r2SCAN+rVV10 predicts that substitutional silver on the gold site (Ag_Au) (4-fold site) in orthorhombic BaAu2GaSi (Cmme, #67) (1 in 12) has a substitutional energy of 0.48 eV.
r2SCAN+SOC predicts that neutral hydrogen in an interstitial position (H_i) in monoclinic TaNb5P6 (C2, #5) (36-atom cell, from the pure elements) (remark: doubtful: it includes the strain energy of another functional's geometry) has a ΔE_f of -0.20 eV.
r2SCAN+D3(BJ) gives Te substituting for Br in YClBr2 (C2/m) (1 in 16) a cell spin magnetic moment of 1 μ_B and a maximum site-projected spin moment of 0.631 μ_B.
HSE06 gives a (001) slab of orthorhombic MgScPt (Pnma, #62) (8.3 Å film) (remark: doubtful: it includes the strain energy of another functional's geometry) an E_surf of 1.28 J/m^2.
r2SCAN predicts that substitutional platinum on the iron site (Pt_Fe) (site 2 of 2) in rhombohedral Mn3Fe4 (R3, #146) (1 in 20) (remark: doubtful: the cells may be in different spin or electronic states, so their differences needn't come from the stated change) has a lattice parameter along the a axis of 11.03 angstrom, a c-axis lattice parameter of 2.546 angstrom, an average bond length at the dopant site (8 nearest neighbors) of 2.612 angstrom and a relative change in mean atomic volume of 14.01 %.
HSE06 gives the neutral nitrogen vacancy (V_N) (site 2 of 3) in monoclinic BaZrWN4 (P21/m, #11) (28-atom cell, from the pure elements) a ΔE_f of 3.25 eV.
LDA predicts that Bi substituting for Sn (next to 1 Ge and 3 Sn) in Sn5Ge7 (P3) (1 in 15) has a density of states N(E) averaged over approximately E_F ± 0.4 eV of 0.194 states/eV per atom.
PBEsol gives monoclinic Mg4Pd3Cu (C2/m, #12) a density of states N(E) averaged over approximately E_F ± 0.4 eV of 0.363 states/eV per atom.
PBEsol+DMFT predicts that a sheet of MoTlOCl4 (C2) (2 layers) has a theoretical E_gap of 0.59 eV.
PBEsol gives the neutral potassium vacancy (V_K) (10-fold site) in tetragonal K5AuO2Te (P4/mmm, #123) (36-atom cell) a cell spin magnetic moment of 1 μ_B and a maximum site-projected spin moment of 0.102 μ_B.
r2SCAN gives a (010) slab of monoclinic SrLaGa2 (P21/m, #11) (4.3 Å film) (remark: doubtful) a density of states N(E) averaged over approximately E_F ± 0.2 eV of 0.653 states/eV per atom.
PET-OMAD-S (machine-learned potential) predicts that trigonal CaScCu2Ga2 (P-3m1, #164) has an elastic tensor component C44 of 28.05 GPa, a Poisson's ratio (Hill) of 0.251, a longitudinal sound speed in the polycrystalline material of 4.768 km s⁻¹, a transverse sound velocity v_t of the polycrystalline aggregate of 2.748 km s⁻¹ and a Debye characteristic temperature from elastic data of 346.2 K.
HSE06 gives the (100) surface of SiS2 (Pna21) (11.7 Å film) an IP of 6.97 eV.
PBEsol predicts that the (11-20) surface of Hf4GeC2Bi (P-6m2) (6.7 Å film) has a theoretical E_gap of 0.00 eV.
rSCAN predicts that the neutral ruthenium vacancy (V_Ru) in tetragonal SrLaRu2Si2 (P4mm, #99) (24-atom cell) has a density of states N(E) averaged over approximately E_F ± 0.4 eV of 0.634 states/eV per atom.
optB88-vdW predicts that a (100) slab of tetragonal ordered ZrIn0.5Al0.5 (I4/mmm, #139) (6.5 Å film) has a workfunction of 3.60 eV.
HSE06+D3(BJ) predicts that monoclinic ordered Hf0.5Zr0.5SnS4 (P2/m, #10) has a theoretical E_gap of 0.81 eV.
BEEF-vdW gives substitutional nickel on the iron site (Ni_Fe) in tetragonal MnFeGa (I4mm, #107) (11.1% Ni) (remark: doubtful) a density of states N(E) averaged over approximately E_F ± 0.4 eV of 0.909 states/eV per atom, a spin polarisation in the vicinity of the Fermi level of 14.87 %, a cell spin magnetic moment of 4.777 μ_B and a maximum site-projected spin moment of 1.254 μ_B.
SevenNet-l3i5 (machine-learned potential) gives Hf substituting for Ti (site 2 of 2) in Ti3NiS6 (P-31c) (1 in 12) a substitutional energy of -0.34 eV.
LDA gives a two-dimensional (2D) nanosheet of rhombohedral BiGaSnTe (R3m, #160) (1 layer) (remark: doubtful) an IP of 4.32 eV.
PBEsol predicts that neutral interstitial strontium (Sr_i) in monoclinic BaSrSiO4 (P21/m, #11) (56-atom cell, from the pure elements) has a ΔE_f of 4.51 eV.
HSE06 gives a (010) slab of orthorhombic NiAu5Cu6 (Cmmm, #65) (17.5 Å film) a workfunction of 4.73 eV.
SCAN+rVV10 predicts that 6R-tantalum diselenide has a density of states N(E) averaged over approximately E_F ± 0.4 eV of 0.531 states/eV per atom.
r2SCAN+rVV10 predicts that the neutral hafnium vacancy (V_Hf) in cubic Hf2MnIr (Fm-3m, #225) (32-atom cell, from the pure elements) (remark: doubtful: it includes the strain energy of another functional's geometry) has a ΔE_f of 4.81 eV.
r2SCAN predicts that substitutional molybdenum on the cadmium site (Mo_Cd) in cubic cadmium telluride (1 in 16) (remark: doubtful: a missing or small moment may come from starting with too little spin, or none) has a substitutional energy of 3.62 eV.
PBEsol predicts that a (100) slab of tetragonal Co2NiAl (I-4m2, #119) (3.6 Å film) has a density of states N(E) averaged over approximately E_F ± 0.2 eV of 1.256 states/eV per atom, a spin polarisation in the vicinity of the Fermi level of -60.56 % and a maximum site-projected spin moment of 1.602 μ_B.
r2SCAN gives a (110) slab of tetragonal TiRuPtAl (P4mm, #99) (4.4 Å film) a workfunction of 4.66 eV.
PBEsol gives Si substituting for Sb in La3SbO3 (P-1) (1 in 4) a theoretical E_gap (HOMO-LUMO) of 0.000 eV.
BEEF-vdW gives substitutional silicon on the phosphorus site (Si_P) (site 5 of 5) in monoclinic ordered Ga0.625Al0.375P0.625As0.375 (Pm, #6) (1 in 10) (remark: doubtful: it includes the strain energy of another functional's geometry) a substitutional energy of 1.30 eV.
MS-PBEl predicts that substitutional arsenic on the aluminum site (As_Al) in tetragonal MnFe2Al (I4/mmm, #139) (1 in 8) (remark: doubtful: the moment doesn't fit the electron count, so bands are partly filled on this k-mesh) has a cell spin magnetic moment of 1.054 μ_B and a maximum site-projected spin moment of 2.603 μ_B.
PBEsol gives a (100) slab of tetragonal Ta4Ru (I4/m, #87) (10.8 Å film) a density of states N(E) averaged over approximately E_F ± 0.2 eV of 0.729 states/eV per atom.
LDA predicts that TaSn2S3TeSe2 (Cm) (remark: doubtful: it includes the strain energy of another functional's geometry) has a mixing enthalpy with respect to Cm TaSn2S3Se3 and Cm TaSn2S3Te3 of -4.126 meV per atom.